DFT results

Task: estimate the r²SCAN + SOC result for Li<sub>4</sub>TiSe<sub>4</sub> in I-42m.
Answer: valence-band spin splitting 40 meV, valence-band linear Rashba/Dresselhaus spin-splitting coefficient 0.42 eV Å and spin splitting of the conduction band 0.00 meV

Q: What does r²SCAN + SOC give for PoSeS in P2<sub>1</sub>/m?
A: The valence-band spin splitting is 0.00 meV, the valence-band linear Rashba/Dresselhaus spin-splitting coefficient is 0.00 eV Å, the spin splitting of the conduction band is 0.00 meV and the spin-splitting parameter α of the conduction band is 0.00 eV Å.

Task: estimate the r²SCAN + SOC result for K<sub>4</sub>ZnW<sub>3</sub>O<sub>12</sub> in P-1.
Answer: valence-band spin splitting 0.00 meV, valence-band linear Rashba/Dresselhaus spin-splitting coefficient 0.00 eV Å, spin splitting of the conduction band 0.00 meV and spin-splitting parameter α of the conduction band 0.00 eV Å

Task: estimate the r²SCAN + SOC result for Li<sub>11</sub>TiP<sub>5</sub> in Cm.
Answer: valence-band spin splitting 0.00 meV and spin splitting of the conduction band 24 meV

Task: estimate the r²SCAN + SOC result for CaMgTe<sub>2</sub> in R-3m.
Answer: valence-band spin splitting 0.00 meV, valence-band linear Rashba/Dresselhaus spin-splitting coefficient 0.00 eV Å, spin splitting of the conduction band 0.00 meV and spin-splitting parameter α of the conduction band 0.00 eV Å

Task: estimate the r²SCAN + SOC result for Bi<sub>3</sub>S<sub>4</sub>Cl in C2/m.
Answer: valence-band spin splitting 0.00 meV, valence-band linear Rashba/Dresselhaus spin-splitting coefficient 0.00 eV Å, spin splitting of the conduction band 0.00 meV and spin-splitting parameter α of the conduction band 0.00 eV Å

Task: estimate the r²SCAN + SOC result for AgPbCuO<sub>4</sub> in Imma.
Answer: valence-band spin splitting 0.00 meV, valence-band linear Rashba/Dresselhaus spin-splitting coefficient 0.00 eV Å, spin splitting of the conduction band 0.00 meV and spin-splitting parameter α of the conduction band 0.00 eV Å

Q: What does r²SCAN + SOC give for ZnTiF<sub>6</sub> in R-3?
A: The valence-band spin splitting is 0.00 meV, the valence-band linear Rashba/Dresselhaus spin-splitting coefficient is 0.00 eV Å, the spin splitting of the conduction band is 0.00 meV and the spin-splitting parameter α of the conduction band is 0.00 eV Å.

Task: estimate the r²SCAN + SOC result for BaCu<sub>3</sub>GaS<sub>4</sub> in P3<sub>2</sub>21.
Answer: valence-band spin splitting 0.00 meV, valence-band linear Rashba/Dresselhaus spin-splitting coefficient 0.07 eV Å and spin splitting of the conduction band 0.00 meV

Q: What does r²SCAN + SOC give for CH<sub>5</sub>B<sub>9</sub>Br<sub>5</sub>Cs in P4/nmm?
A: The valence-band spin splitting is 0.00 meV, the valence-band linear Rashba/Dresselhaus spin-splitting coefficient is 0.00 eV Å, the spin splitting of the conduction band is 0.00 meV and the spin-splitting parameter α of the conduction band is 0.00 eV Å.

Q: What does r²SCAN + SOC give for Pt(PO4)(OH) in P-1?
A: The valence-band spin splitting is 0.00 meV, the valence-band linear Rashba/Dresselhaus spin-splitting coefficient is 0.00 eV Å, the spin splitting of the conduction band is 0.00 meV and the spin-splitting parameter α of the conduction band is 0.00 eV Å.

Task: estimate the r²SCAN + SOC result for FrRb<sub>2</sub>Ga<sub>9</sub> in I-4m2.
Answer: valence-band spin splitting 24 meV, spin splitting of the conduction band 1 meV and spin-splitting parameter α of the conduction band 0.09 eV Å